Calculated properties

Mn2CoSiO4 (Cm), T = 600 K; r2SCAN+U; lattice component of thermal conductivity (κl) 1.8 W/(m·K); phonon thermal conductivity of the isotopically pure crystal 1.8 W/(m·K); lattice thermal conductivity at a grain size of 100 nm 1.6 W/(m·K); phonon thermal diffusivity 0.58 mm²/s; CV 3.12 MJ/(m³ K); specific-heat-weighted anharmonic phonon linewidth in percent of frequency 7.7
NiScP (Pnma); r2SCAN + SOC (remark: The undoped crystal's own electrons and holes change the coefficient by 10 μV/K or more up to 10²⁰ per cm³ at 300 K, up to 10²⁰ at 600 K and up to 10²¹ at 900 K, and the second set's often at heavier doping and lower temperature too. Those values, of which some even have their sign reversed, hang on the overlap, and on giving electrons and holes the same relaxation time. r2SCAN can close a real gap. HSE06 gives these bands no gap); Seebeck tensor component Scc at 300 K without doping -99 uV/K; Seebeck tensor component Scc at 600 K without doping -92 uV/K; Seebeck tensor component Scc at 900 K without doping -96 uV/K
BeSnSb2 (I-42d), at 300 K; r2SCAN+rVV10; lattice component of thermal conductivity (κl) 20 W/(m·K); phonon thermal conductivity of the isotopically pure crystal 21 W/(m·K); lattice thermal conductivity at a grain size of 100 nm 5.8 W/(m·K); phonon thermal diffusivity 15 mm²/s; CV 1.34 MJ/(m³ K); specific-heat-weighted anharmonic phonon linewidth in percent of frequency 0.45
FeZnF4 (Cmmm), T = 300 K; r2SCAN+U; lattice component of thermal conductivity (κl) 7.0 W/(m·K); phonon thermal conductivity of the isotopically pure crystal 7.0 W/(m·K); lattice thermal conductivity at a grain size of 100 nm 5.7 W/(m·K); phonon thermal diffusivity 2.3 mm²/s; CV 3.02 MJ/(m³ K); specific-heat-weighted anharmonic phonon linewidth in percent of frequency 3.4
Er3LaS6 (P21/m), T = 600 K; DFT-r2SCAN; lattice component of thermal conductivity (κl) 1.8 W/(m·K); phonon thermal conductivity of the isotopically pure crystal 1.8 W/(m·K); lattice thermal conductivity at a grain size of 100 nm 1.4 W/(m·K); phonon thermal diffusivity 1.0 mm²/s; CV 1.73 MJ/(m³ K); specific-heat-weighted anharmonic phonon linewidth in percent of frequency 3.7
LaTaO4 (Cmc21); DFT-r2SCAN (remark: signs depend on the cell's orientation); ionic contribution to the electro-optic coefficient r51 -12.4 pm/V; ionic contribution to the electro-optic coefficient r33 -8.04 pm/V; ionic contribution to the electro-optic coefficient r13 -3.97 pm/V; ionic contribution to the electro-optic coefficient r23 -2.17 pm/V; ionic contribution to the electro-optic coefficient r42 -0.27 pm/V
NiBa4SbO8 (Cmmm), T = 300 K; r2SCAN+U; median MFP of heat-carrying phonons 39 nm; median group velocity of heat-carrying phonons 2.6 km/s; median relaxation time of heat-carrying phonons 13 ps
half-Heusler BiCuMg; DFT-r2SCAN; magnesium phonon band centre 186 cm-1; copper phonon band centre 133 cm-1; bismuth phonon band centre 85 cm-1
LaMgCuP2 (P3m1); DFT-r2SCAN (remark: signs depend on the cell's orientation); ionic contribution to the electro-optic coefficient r13 -1.84 pm/V; ionic contribution to the electro-optic coefficient r51 -1.62 pm/V; ionic contribution to the electro-optic coefficient r33 -1.20 pm/V; ionic contribution to the electro-optic coefficient r22 0.68 pm/V
Pt3ZnO6 (Cmmm), electron carriers; HSE06 + SOC; largest ratio of power factor to scattering time at 300 K 17 ×10¹⁰ W/(m K² s); largest ratio of power factor to scattering time at 600 K 39 ×10¹⁰ W/(m K² s); largest ratio of power factor to scattering time at 900 K 54 ×10¹⁰ W/(m K² s)
Y4CN (Imma); DFT-r2SCAN; electron-phonon resistivity at 300 K 54.0 uOhm cm
type-II clathrate Si (Fd-3m), at 600 K; DFT-r2SCAN; frequency at which the normalised accumulated lattice thermal conductivity reaches 50% 71 cm-1; frequency at which the normalised accumulated lattice thermal conductivity reaches 90% 160 cm-1
V2ZnO2F8 (P-1); r2SCAN and r2SCAN+rVV10; static dielectric constant ε0 5.7
Sr2PdH4 (Pnma); DFT-r2SCAN; static dielectric constant ε0 14.0
SrSn4Te5 (Immm); HSE06 + SOC; 300 K thermoelectric power (TEP) without doping 144 uV/K; 600 K thermoelectric power (TEP) without doping 54 uV/K; 900 K thermoelectric power (TEP) without doping 18 uV/K
RhSc3O6 (R-3), T = 600 K; DFT-r2SCAN; lattice component of thermal conductivity (κl) 7.6 W/(m·K); phonon thermal conductivity of the isotopically pure crystal 7.6 W/(m·K); lattice thermal conductivity at a grain size of 100 nm 5.5 W/(m·K); phonon thermal diffusivity 2.3 mm²/s; CV 3.30 MJ/(m³ K); specific-heat-weighted anharmonic phonon linewidth in percent of frequency 2.3